MnP-type nickel monosilicide, biaxially strained by +2% in the (001) plane | r²SCAN | density of states within about 0.2 eV of the Fermi energy 0.240 states/eV per atom | total energy per atom referenced to zero strain 9.834 meV per atom | direction-averaged in-plane stress σ<sub>ip</sub> (positive for tension) 6.230 GPa